Computed values

Calculations on Zr$_{6}$Ta$_{3}$Ir$_{2}$Rh (space group Cmmm, no. 65) (+2.25% (100) biaxial strain) with GGA-PBEsol yield a volume of 18.8 Å³ per atom.

With r²SCAN, we obtain for Al$_{2}$SSe$_{2}$ (space group I4$_{1}$md, no. 109) a volume of 27.4 Å³ per atom.

Calculations on Fe2PtPd (space group P4/mmm) with LDA yield a volume of 12.9 Å³ per atom.

With r2SCAN+D3(BJ), we obtain for CaIn$_{2}$O$_{4}$ (space group Cmcm, no. 63) a volume of 12.5 Å³ per atom.

With r2SCAN+SOC, we obtain for Ba$_{2}$CaAu (space group P4/mmm, no. 123) a volume of 42.5 Å³ per atom.

Calculations on Cu2HgSnTeSe3 (space group Cm) with r²SCAN yield a volume of 26.0 Å³ per atom.

Calculations on Ba$_{2}$Cu$_{3}$AgO$_{4}$ (space group C2/m, no. 12) with HSE yield a volume of 17.2 Å³ per atom.

Calculations on ordered Mg$_{0.5}$Zn$_{0.5}$Se$_{0.75}$Te$_{0.25}$ (space group C2, no. 5) with vdW-DF yield a volume of 28.5 Å³ per atom.